Computed values

rhenium at the Σ13 (510)[001] symmetric tilt boundary of body-centered cubic Mo, 1 solute atom per 0.76 nm² by PBEsol (remark: the same calculation in r2SCAN missed its lab check) → solute segregation energy to the lowest-energy site from a substitutional site in bulk Mo (negative if bound) -0.26 eV